[PBEsol on HSE06 geometries] hexagonal lanthanum oxide in P-3m1, complex formed by Zr incorporated on the La sublattice and an O interstitial, q = +2, S = 1/2, approximately C1 symmetry: net spin on all the La atoms = 0.00 electrons, net spin on all the O atoms = 1.01 electrons, net spin on all the Zr atoms = -0.01 electrons